1. 4H-SiC (P63mc), C on Si's site next to Mg on Si's site, 4H polytype, charge +1, spin 3/2, on the hexagonal site of Si and the quasi-cubic site of Si, about Cs symmetry, nucleus: C with 3 Si at 1.85 to 1.87 Å, with the most spin: PBEsol on HSE06 geometries ¹³C Fermi contact term a 28.5 MHz, ¹³C anisotropic hyperfine parameter b (A∥ = a + 2b) 17.1 MHz, site spin magnetisation (Voronoi-cell integration) 0.642 electrons